First-principles data

Calculations on the (110) surface of cesium hexachloroosmate(IV) (space group Fm-3m) (10.8 Å thick) with HSE yield a maximum spin magnetic moment on a single atom of 1.632 Bohr magnetons.